Computed values

We ran GGA-PBEsol on BaZrIr (1 0 0) (space group P4/nmm, #129) (14.0 Å film) and found that its work function is 2.79 eV.
We ran r²SCAN on the (100) surface of MgTi2Ga2 (space group P4/mbm) (10.4 Å film) and found that its work function is 3.76 eV.